Calculated properties

- amorphous Pb45Nb27Hf20Bi8 oxide: r²SCAN+rVV10 (remark: a learned potential made the glass) material density 7.691 g cm⁻³, modulus of elasticity 54.4 GPa, average cation coordination 5.59, average nearest-neighbor bond length 2.257 Å, formation energy per atom (E_form) -2.42 eV atom⁻¹
- melt-quenched amorphous Al₂₂.₈Zr₈.₈Hf₈.₄O₄₂.₆N₁₇.₄: r²SCAN with HSE06's shift (remark: a learned potential made the glass) calculated Tauc bandgap Eg 3.91 eV, RI at 633 nm 2.105
- melt-quenched amorphous GeTeSe (atomic ratio Ge:Te:Se = 24:37:39): r²SCAN with HSE06's shift (remark: a learned potential made the glass) RI at 1550 nm 3.130
- melt-quenched amorphous La₁₈.₆Ti₉.₈Zr₈O₆₃.₆: r²SCAN with HSE06's shift (remark: a learned potential made the glass) calculated Tauc bandgap Eg 4.66 eV, RI at 633 nm 2.138
- melt-quenched amorphous La₁₈.₉Si₁₁.₃Al₇.₅O₆₂.₃: a learned potential mass density ρm 4.687 g cm⁻³, atom density 68.20 atoms/nm³, mean coordination of the cations 5.661
- amorphous Si58Ca42 oxynitride with 18% N: r²SCAN (remark: a learned potential made the glass) static dielectric constant ε0 8.74
- melt-quenched amorphous Si₄₀O₁₉.₈N₄₀.₂: r²SCAN (remark: a learned potential made the glass) static dielectric constant ε0 6.97
- amorphous Si50Ti25Zn25 oxide: r²SCAN with HSE06's shift (remark: a learned potential made the glass) calculated Tauc bandgap Eg 4.56 eV, RI at 633 nm 1.743
- amorphous Co44Fe24P19Zr13: r²SCAN (remark: a learned potential made the glass) material density 7.508 g cm⁻³, mean coordination number (MCN) 12.0, average nearest-neighbor bond length 2.608 Å, formation energy per atom (E_form) -0.299 eV atom⁻¹
- melt-quenched amorphous GeSbTe (atomic ratio Ge:Sb:Te = 13:8:79): r²SCAN+rVV10 (remark: a learned potential made the glass) material density 5.604 g cm⁻³, modulus of elasticity 18.9 GPa, mean coordination number (MCN) 2.52, average nearest-neighbor bond length 2.787 Å, formation energy per atom (E_form) 0.0737 eV atom⁻¹
- amorphous Sn68Si22Mg10 oxide: r²SCAN+rVV10 (remark: a learned potential made the glass) material density 5.371 g cm⁻³, modulus of elasticity 116 GPa, average cation coordination 5.36, average nearest-neighbor bond length 1.995 Å, formation energy per atom (E_form) -2.07 eV atom⁻¹
- melt-quenched amorphous Ti₂₉.₆Ba₅.₆O₆₄.₈: r²SCAN with HSE06's shift (remark: a learned potential made the glass) calculated Tauc bandgap Eg 4.15 eV, RI at 633 nm 2.239
- amorphous Al63Zr22Ti15 oxide: r²SCAN+rVV10 (remark: a learned potential made the glass) material density 3.955 g cm⁻³, modulus of elasticity 153 GPa, average cation coordination 5.33, average nearest-neighbor bond length 1.924 Å, formation energy per atom (E_form) -3.33 eV atom⁻¹
- melt-quenched amorphous Hf₁₅.₈Si₁₂.₇Mg₄.₆Al₂.₁O₆₄.₈: r²SCAN+rVV10 (remark: a learned potential made the glass) material density 5.909 g cm⁻³, modulus of elasticity 118 GPa, average cation coordination 5.15, average nearest-neighbor bond length 1.943 Å, formation energy per atom (E_form) -3.32 eV atom⁻¹
- amorphous Si30Ga29Sn21In20 oxide: r²SCAN (remark: a learned potential made the glass) static dielectric constant ε0 10.0
- melt-quenched amorphous Si₂₀.₈B₁₅.₁O₆₄.₂: r²SCAN with HSE06's shift (remark: a learned potential made the glass) calculated Tauc bandgap Eg 8.33 eV, RI at 633 nm 1.476